DFT results

| Formula | Space group | Method | Result |
|---|---|---|---|
| La4Ir2Se | R-3m | r2SCAN+rVV10 | resistivity times mean free path along worst axis 136 ×10⁻¹⁶ Ω m² |
| ZnCuRuLa₂ | P2₁/m, No. 11 | r²SCAN | resistivity times mean free path along worst axis 41.2 ×10⁻¹⁶ Ω m² |
| GaAu₅Ca₆ | Immm, No. 71 | r²SCAN | resistivity times mean free path along worst axis 17.3 ×10⁻¹⁶ Ω m² |
| Sc3GeSe2 | Immm | r²SCAN | resistivity times mean free path along worst axis 24.0 ×10⁻¹⁶ Ω m² |
| Ga₂Ca₃Si₃ | Cmcm, No. 63 | r²SCAN | resistivity times mean free path along worst axis 38.0 ×10⁻¹⁶ Ω m² |
| Mg7Sn | P-6m2 | r²SCAN | resistivity times mean free path along worst axis 13.7 ×10⁻¹⁶ Ω m² |
| AuTe₂F | Cm, No. 8 | r2SCAN+rVV10 | resistivity times mean free path along worst axis 544 ×10⁻¹⁶ Ω m² |
| Hf4NiC2 | Cmcm | r²SCAN | resistivity times mean free path along worst axis 64.2 ×10⁻¹⁶ Ω m² |
| Al₂Au₆Ti | Fmmm, No. 69 | r²SCAN | resistivity times mean free path along worst axis 34.0 ×10⁻¹⁶ Ω m² |
| Au₃PtNb₁₂ | Pmmm, No. 47 | r²SCAN | resistivity times mean free path along worst axis 15.2 ×10⁻¹⁶ Ω m² |
| Ir₂CaSb₂ | P4/nmm, No. 129 | r²SCAN | resistivity times mean free path along worst axis 57.3 ×10⁻¹⁶ Ω m² |
| AuYRbTe₃ | Cmcm, No. 63 | r2SCAN+rVV10 | resistivity times mean free path along worst axis 806 ×10⁻¹⁶ Ω m² |
| W₂O₅ | Cmmm, No. 65 | r2SCAN+U | resistivity times mean free path along worst axis 646 ×10⁻¹⁶ Ω m²; spin polarisation of current 100 % |
| Al₂ZnHf₃ | P4/mmm, No. 123 | r²SCAN | resistivity times mean free path along worst axis 18.0 ×10⁻¹⁶ Ω m² |
| La₄Si₂Sb | I-42d, No. 122 | r²SCAN | resistivity times mean free path along worst axis 50.9 ×10⁻¹⁶ Ω m² |
| PtIr₂Fe | I-4m2, No. 119 | r²SCAN | resistivity times mean free path along worst axis 13.8 ×10⁻¹⁶ Ω m²; spin polarisation of current -8 % |